Compound & System & Functional & Remark & Result \\
\hline
16-formula-unit rock-salt MgO supercell with 2 B_Mg and 1 V_Mg & lowest-energy configuration found, zero stress, space group Fmm2 & PBEsol & not checked against measurements & softest optical mode frequency at Γ (31 atoms per cell, LO-TO splitting not included) 172 1/cm; highest long-wavelength optical phonon frequency (31-atom cell, no longitudinal-transverse splitting) 1253 1/cm \\
B1 MgO in which 1 Mg atoms are replaced by Ti and 2 more by Li, in 16 formula units & most stable ordering identified (I4/mmm), optimized at zero stress & PBEsol & not checked against measurements & softest optical mode frequency at Γ (32 atoms per cell, LO-TO splitting not included) 204 1/cm; highest long-wavelength optical phonon frequency (32-atom cell, no longitudinal-transverse splitting) 652 1/cm \\